Computed values

Q: What does ωB97M-V/SMD//B3LYP-D4 give for the aqueous cleavage of the Si-N bond of Si(NH2)2(OH)-N(SiH3)2 (a cluster model of silicon nitride) by HF with HCl (3 further explicit waters, etchant at 1 mol/L, its parts already together, associative path) (remark: this method missed its lab check)?
A: The Gibbs energy of the fourth intermediate relative to the separated reactants (adduct, 25 °C) is -73.8 kJ/mol, the Gibbs energy of the fifth transition state relative to the separated reactants (H transfer, 25 °C) is -47.5 kJ/mol, the Gibbs energy of the fifth intermediate relative to the separated reactants (adduct, 25 °C) is -106.6 kJ/mol, the Gibbs energy of the sixth transition state relative to the separated reactants (Si-N breaks, 25 °C) is -89.8 kJ/mol and the Gibbs energy of the product complex relative to the separated reactants (25 °C) is -140.3 kJ/mol.

Q: What does LC-ωPBE-D3(BJ)/SMD//B3LYP-D4 give for the aqueous cleavage of the Si-N bond of Si(SiH3)2(NH2)-NHSiH3 (a cluster model of silicon-rich nitride) by water (helped by H3PO4) (with 3 extra explicit water molecules and 1 M etchant, via an associative route) (remark: this method missed its lab check)?
A: The Gibbs energy of the fourth intermediate relative to the separated reactants (adduct, 25 °C) is -17.1 kJ/mol, the Gibbs energy of the fifth transition state relative to the separated reactants (Si-O breaks, 25 °C) is 6.4 kJ/mol, the Gibbs energy of the fifth intermediate relative to the separated reactants (adduct, 25 °C) is -16.4 kJ/mol and the Gibbs energy of the product complex relative to the separated reactants (25 °C) is -30.8 kJ/mol.